At the hybrid DFT (HSE06) level, interstitial Rh in α-Al2O3 (R-3c) (charge +1, spin 1, about S6 symmetry, nucleus: Rh with 6 O at 2.15 Å and 2 Al at 2.24 Å, part of the defect and with the most spin) (remark: transition-metal guests' couplings missed their lab check; the orbital term is left out, and may be large) shows a principal ¹⁰³Rh hyperfine value (smallest in size) of 68.5 MHz, a principal ¹⁰³Rh hyperfine value (middle in size) of 68.5 MHz, a principal ¹⁰³Rh hyperfine value (largest in size) of 77.7 MHz and a core-polarization part of the isotropic ¹⁰³Rh hyperfine coupling of 15.9 MHz.